First-principles data

BEEF-vdW on rev-vdW-DF2 geometries gives an ordered monolayer of the amine C12H27N (R-NH2 → RNH2*, R = dodecyl) on bare m-ZrO2(001) surface (remark: not checked against measurements; the surface may rebuild to a lower form; a small difference, which magnifies errors; at one density or more, includes a rearrangement of the surface) a reaction energy ΔEr per molecule inserted into the monolayer (from 2.48 to 3.73 molecules/nm², negative if downhill) of -1.7 eV. r2SCAN+rVV10 on rev-vdW-DF2 geometries predicts that an ordered monolayer of the aminosilane C10H17NSi (O-H* + R-SiMe2(NMe2) → O-SiMe2R* + HNMe2, R = phenyl) on (0001) face of 4H-SiC fully covered with OH, one on each surface Si atom (remark: not checked against measurements; on the hexagonally stacked one of this polytype's two terraces; a small difference, which magnifies errors) has a reaction energy ΔEr per molecule inserted into the monolayer (from 2.44 to 3.05 molecules/nm², negative if downhill) of -0.2 eV.